We ran DFT-PBEsol on PtPdSe2S2 (P21/c) and found that its calculated band gap is 0.35 eV.